crystal, symmetry, system, theory, remark, result, experiment
ZrNb2MoS8, Pmm2, -, r2SCAN+D3(BJ), -, spin polarisation near the Fermi level 21.20 %; Hill shear modulus 26.50 GPa; E_Hill 67.69 GPa; largest local spin magnetic moment μ_spin 0.436 Bohr magnetons; VRH Poisson's ratio 0.277, -
Y2PdGa, P4/mmm, "(110) surface, 4.9 Å film", r2SCAN+SOC, -, work function Φ 3.4 eV, -
Ba2Sr2SnS5, Cm, -, PBEsol, doubtful: the cell and its end members may not have kept one structure, ΔE_mix vs. I4/m Sr4SnS5 and I4/m Ba4SnS5 11.09 meV per atom, -
rhombohedral Rb2Sn2O3, R-3m, "Bi at the Sn position, 12.5% Bi doping", AM05, "doubtful: the moment doesn't fit the electron count, so bands are partly filled on this k-mesh", total spin magnetic moment of the cell 0.893 Bohr magnetons; largest local spin magnetic moment μ_spin 0.358 Bohr magnetons, -
tetragonal NaLi2CrO4, I-42m, "neutral vacant Cr site, cell size N_atoms = 32", r2SCAN, -, average outward breathing displacement of the defect's nearest neighbours 0.309 Å; largest displacement of a host atom 0.627 Å, -
Y5Pd4In, P4/mmm, -, HSE06, -, density of states within about 0.2 eV of the Fermi energy 0.462 states/eV per atom, -
tetragonal Fe3Pt, I4/mmm, -, MACE-MPA-0 (machine-learned potential), doubtful: it relaxed to a cell whose proportions differ from the given one's by over 8%, Hill shear modulus 40.43 GPa; E_Hill 112.8 GPa; elastic constant C11 225.1 GPa; elastic constant C12 131.4 GPa; elastic constant C13 186.6 GPa; elastic constant C33 205.3 GPa, -
HfGe2, Cmcm, "(100) surface, 9.5 Å film", r2SCAN+SOC, -, density of states within about 0.2 eV of the Fermi energy 0.486 states/eV per atom, -
tetragonal ScHf4N4 (001), I4/m, 6.7 Å thick film, PBEsol, -, density of states within about 0.2 eV of the Fermi energy 0.489 states/eV per atom, -
triclinic NbSeSI2, P-1, "free-standing 2D crystal, 2 ML", HSE06+D3, -, calculated minimum direct band gap 2.373 eV, -
monoclinic Y2OsNiSi3Ge, Pm, -, HSE06, -, volume per atom 17 A^3/atom, -
tetragonal HfNi7As2 (100), I4/mmm, 7.4 Å thick film, r2SCAN-L, -, calculated electronic band gap 0.0 eV, -
rhombohedral Li7TaO6, R3, "Cu at the Li position (site 1 of 3), 1 in every 28 substituted", PBEsol, -, energy of substitution 3.7 eV, -
beta-Ta2N, -, "Bi at the Ta position, 1 in every 18 substituted", r2SCAN+SOC, -, energy of substitution 5.7 eV, -
rhombohedral Mo2CoNiSi2, R3m, "Zn at the Si position (4-fold site), 1 in every 8 substituted", PBEsol, -, density of states within about 0.4 eV of the Fermi energy 1.135 states/eV per atom, -
Ge6SiC, P1, "neutral C vacancy, 32-atom cell, from the pure elements", r2SCAN, doubtful: it includes the strain energy of another functional's geometry, formation energy -1.0 eV, -
rhombohedral K3Au3As2, R-3m, "Pb at the Au position, 1 in every 12 substituted", r2SCAN, doubtful, total spin magnetic moment of the cell 0.333 Bohr magnetons; largest local spin magnetic moment μ_spin 0.097 Bohr magnetons, -
trigonal PdNi2InSb, P3m1, "neutral vacant In site, cell size N_atoms = 30", r2SCAN+rVV10, -, density of states within about 0.4 eV of the Fermi energy 0.559 states/eV per atom, -
SrCu2As2, -, "(100)-oriented film, thickness ≈ 11 Å, indices referred to the ordered cell, Ag substituted for the outermost Cu", TASK, -, density of states within about 0.2 eV of the Fermi energy 0.294 states/eV per atom, -
tetragonal RbCaCl3 (100), P4/mbm, 11.0 Å thick film, r2SCAN, -, γ_surf 0.3 J/m², -
monoclinic Ta2CrSe6, C2/m, -, MGGAC, -, net magnetic moment μ 0.3 μB/atom, -
tetragonal Sc8SnSb5, I-4, "As at the Sb position (site 1 of 2), 1 in every 10 substituted", PBEsol, -, energy of substitution -0.5 eV, -
Mg3Zn2Cd4Se9, Cm, -, r2SCAN, -, conduction-band effective mass 0.14 m₀, -
BaInTaO5, -, "(110)-oriented film, thickness ≈ 11 Å, indices referred to the ordered cell, Ra substituted for the outermost Ba", r2SCAN, -, electron affinity χ 2.2 eV, -
trirutile-type NiTa2O6, -, -, PBEsol, -, calculated largest Eg near the Fermi energy 0.800 eV; calculated energy separation between the highest filled and lowest empty states 0.800 eV, -
trigonal MoVS3Se, P3m1, "W at the vanadium position (next to 6 S), 1 in every 6 substituted", r2SCAN+D3(BJ), -, density of states within about 0.4 eV of the Fermi energy 0.163 states/eV per atom; spin polarisation near the Fermi level -36.42 %; largest local spin magnetic moment μ_spin 1.074 Bohr magnetons, -
orthorhombic Sc2In3AlN6, Pmm2, "neutral vacant Sc site (site 2 of 2), cell size N_atoms = 48", SCAN+rVV10, "doubtful: the moment doesn't fit the electron count, so bands are partly filled on this k-mesh", total spin magnetic moment of the cell 2.372 Bohr magnetons; largest local spin magnetic moment μ_spin 0.297 Bohr magnetons, -
tetragonal TaRuRh2, P4/mmm, "Pt at the Ru position, 1 in every 8 substituted", SevenNet-0 (machine-learned potential), -, energy of substitution -1.0 eV, -
orthorhombic Ti4NiAgAl6, Imm2, -, optB86b-vdW, -, density of states within about 0.4 eV of the Fermi energy 0.703 states/eV per atom, -
fergusonite YNbO4, -, "Au at the Nb position, 1 in every 8 substituted", SCAN0, -, calculated largest Eg near the Fermi energy 4.149 eV; calculated energy separation between the highest filled and lowest empty states 4.149 eV, undoped YNbO4 (C2/c): band gap = 4.1 eV
monoclinic PdGeSe3, C2/m, "Sb at the Se position (site 1 of 3), 1 in every 18 substituted", PBEsol, doubtful, total spin magnetic moment of the cell 0.000 Bohr magnetons; largest local spin magnetic moment μ_spin 0.000 Bohr magnetons, -
monoclinic Sr2ZnNBi (010), P21/m, 8.4 Å thick film, vdW-DF-cx, -, electron affinity χ 2.3 eV, -